Y6InAlN8 (C2/m) was studied in GGA-PBE (remark: doubtful: it includes the strain energy of another functional's geometry), where its E_f equals -1.32 eV atom⁻¹.
Within GGA-PBEsol, CaInGe (P-62m) is found to have an E_f of -0.48 eV atom⁻¹.
Within PET-OMAD-S (machine-learned potential), Ge5As3 (P4/mmm) (P4/mmm order with 58% unlike pairs) is found to have an E_f of 0.10 eV atom⁻¹.
Within GGA-PBE, TiCrC2 (R-3m) (remark: doubtful) is found to have an E_f of -0.40 eV atom⁻¹.
Within GGA-PBE, Mg3CdZn2Se6 (P3m1) (remark: doubtful: it includes the strain energy of another functional's geometry) is found to have an E_f of -0.95 eV atom⁻¹.
Within PET-OMAD-S+D3(BJ) (machine-learned potential), Au5HBr4 (I4/mmm) is found to have an E_f of 0.07 eV atom⁻¹.
Li4CoF7 (F-43m) was studied in GGA-PBE, where its E_f equals -2.55 eV atom⁻¹.
Within GGA-PBE, GeSiO4 (I-4m2) is found to have an E_f of -2.03 eV atom⁻¹.
Within PET-OMat-S (machine-learned potential), FeCo2Pd (C2/m) is found to have an E_f of 0.13 eV atom⁻¹.
Ti3Se4Te2 (P-3m1) was studied in PBE+D3(BJ), where its E_f equals -0.98 eV atom⁻¹.
KLiTa2O6 (R32) was studied in r²SCAN, where its E_f equals -2.86 eV atom⁻¹.
PrV4In4Al4 (I4/mmm) was studied in GGA-PBE, where its E_f equals -0.04 eV atom⁻¹.